Computed values

r2SCAN+rVV10 on rescaled r2SCAN geometries gives interstitial I in TaC (Fm-3m) (I takes a site of C and pushes that atom out, under 1 bar each of HI and H2, if no compound forms) (remark: not checked against measurements; the small cell strains the interstitial, raising its energy) a base-10 logarithm of the solid solubility of iodine at 100 °C in atoms per matrix atom of -196.5, a base-10 logarithm of the solid solubility of iodine at 400 °C in atoms per matrix atom of -111.2 and a base-10 logarithm of the solid solubility of iodine at 800 °C in atoms per matrix atom of -71.6.